We ran CCSD(T)//ωB97X-D3(BJ) on the gas-phase dissociative electron attachment e⁻ + SeMe2 → SeMe + CH3⁻ (remark: not checked against measurements) and found that its thermochemical threshold energy at 0 K is 2.56 eV.

We ran HSE06 hybrid DFT on a substitutional nitrogen impurity (N_O) in an amorphous oxide of Ga and Zn in the atomic ratio 1:5 (mean over 6 sites with 4 Zn around the defect's anion, Fermi level at the conduction band minimum, against ½N2 and ½O2) (remark: a learned potential made the glass; not checked against measurements, and a related check on crystals missed) and found that its formation energy (charge -1) is 3.55 eV.